Simulation summary

PdZn3 (100) (I4/mmm, #139), thickness t = 7.5 Å by hybrid DFT (HSE06) → work function 4.22 eV
dicalcium cuprate (Ca2CuO3) (Immm, #71), (100) slab, thickness t = 9.7 Å by DFT (LDA) → work function 3.03 eV
Ta2WB2 (100) (P4/mbm, #127), thickness t = 15.2 Å by AM05 → work function 3.82 eV
VWCr2 (110) (Fm-3m, #225), thickness t = 8.3 Å by DFT-PBEsol → work function 4.88 eV
Au3Ag7 (001) (C2/m, #12), thickness t = 14.3 Å by DFT-PBEsol → work function 4.57 eV
Nb2CoSi2 (010) (C2/m, #12), thickness t = 5.5 Å by r²SCAN+rVV10 → work function 4.56 eV
CoPt2Al4 (0001) (R-3m, #166), thickness t = 6.8 Å by HSEsol+SOC (remark: doubtful) → work function 4.62 eV
CdSn4Te5 (100) (I4/m, #87), thickness t = 19.7 Å by DFT-PBEsol → work function 4.29 eV
AgCuO2 (001) (P21/c, #14), thickness t = 12.0 Å by DFT (r2SCAN) → work function 5.52 eV
Sc2In3 (P4/m), (100) surface, 3.5 Å film by DFT (LDA) → work function 4.05 eV
CmPd3 (111) (Pm-3m, #221), thickness t = 4.7 Å by r²SCAN+SOC (remark: not the ground state) → work function 3.90 eV
Ta4Ru (110) (I4/m, #87), thickness t = 15.3 Å by hybrid DFT (HSE06) → work function 4.05 eV
AuGa (110) (Pnma, #62), thickness t = 9.3 Å by hybrid DFT (HSE06) → work function 4.33 eV
VWGeSi3 (110) (P4mm, #99), thickness t = 9.0 Å by DFT-PBEsol → work function 4.33 eV
Ni3AuInBi (11-20) (P3m1, #156), thickness t = 4.4 Å by DFT (r2SCAN) → work function 4.36 eV
TiW (110) (Cmme, #67), thickness t = 7.7 Å by BEEF-vdW → work function 4.03 eV